{"formula": "Ru(0001), with a quarter layer of O in hcp hollows (2×2)", "case": "surface Ru atom (bonded to 2 H and 9 Ru, and to Si of the adsorbate; 1.0 Å below the adsorbate-free surface's top heavy atom) beside reacted SiH3Cl (split into ClHSi (on O and Ru) and 2 × H (on Ru)), coverage 0.99 per nm²", "xc": "r2SCAN on r2SCAN+rVV10 geometries", "remark": "other products may be lower", "Bader charge of Ru (ground state) [e]": -0.22, "Bader charge of Ru (with the core hole, counting its charge) [e]": -0.51}